First-principles data

## zinc telluride, Te self-interstitial, at the chemical potential limit most favorable to the defect
r2SCAN+rVV10 with HSE06 band edges results
defect formation energy of the +2 charge state for EF at the valence band edge: 2.43 eV
defect formation energy of the +1 charge state for EF at the valence band edge: 2.20 eV
defect formation energy of the 0 charge state for EF at the valence band edge: 2.58 eV
defect formation energy of the -1 charge state for EF at the valence band edge: 5.57 eV
defect formation energy of the -2 charge state for EF at the valence band edge: 8.09 eV